First-principles data

crystal & space group & method & elastic constant C12 [GPa] & elastic constant C13 [GPa] & elastic constant C33 [GPa] & elastic constant C44 [GPa] & largest spin moment on one atom [μB] & Poisson's ratio (Hill average) \\
\hline
CoTi3 & #123 & PBEsol & 113.0 & 108.6 & 190.4 & 69.76 & 0.306 & 0.327 \\